First-principles data

With mBEEF, we obtain for the (001) face of lead disulfide (space group Pa-3) (10.3 Å film) a valence band maximum below the vacuum level of 4.51 eV. With DFT-HSE06, we obtain for the (010) surface of Ba2HgO2Br2 (space group C2/m) (8.5 Å film) a valence band maximum below the vacuum level of 6.10 eV. Calculations on the (100) face of Co2Ge3O8 (space group C2/m) (9.5 Å film) with DFT-r2SCAN (remark: doubtful: the cells may be in different spin or electronic states, so their differences needn't come from the stated change) yield a valence band maximum below the vacuum level of 4.89 eV. Calculations on the (100) face of RbMoPO5Cl (space group P4/nmm) (6.5 Å film) with DFT-PBEsol yield a valence band maximum below the vacuum level of 4.52 eV. Calculations on a (11-20)-oriented film of gadolinium sesquioxide (about 7 Å thick) with DFT-PBEsol yield a valence band maximum below the vacuum level of 4.05 eV. With DFT-HSE06, we obtain for the (010) face of RbLiO (space group Pnma) (8.7 Å film) a valence band maximum below the vacuum level of 3.38 eV. Calculations on the (001) face of BiAlTe3 (space group P21/m) (21.4 Å film) with HISS+SOC yield a valence band maximum below the vacuum level of 4.54 eV. With DFT-r2SCAN, we obtain for the (001) face of Pb2SnS3 (space group Pmmn) (11.8 Å film) a valence band maximum below the vacuum level of 4.46 eV.